Calculated properties

When a C vacancy near the interface of SiO2 on 4H-SiC(11-20) (0.7 Å into the 4H-SiC from interface 1, at a site bonded to 4 Si) is calculated with HISS (remark: one site in one model; the defect moves or rebonds away from this site; includes a wider rearrangement of the stack; not converged with the cell's size; the same calculation in HSE06 missed its lab check), the effective Hubbard correlation energy U of the defect at charge +1 is 0.50 eV.
We ran HSE06 on interstitial O near the interface of SiO2 on the polar faces of GaN (3.0 Å into the GaN from interface 1, the Ga face, (0001), of GaN against SiO2, bonded to 4 Ga at charge +2, bonded to 3 Ga + 1 N at charge 0) (remark: one site in one model; includes a wider rearrangement of the stack; the defect moves or rebonds away from this site; this method missed its lab check) and found that its effective Hubbard correlation energy U of the defect at charge +1 is 0.95 eV.